- Ru (Fm-3m): DFT (PBE) bulk modulus B 306 GPa [measured: Ru (hcp, P63/mmc): bulk modulus = 320.8 GPa]
- Lu2ScAlO6 (R3): MACE-MPA-0 (machine-learned potential) bulk modulus B 146 GPa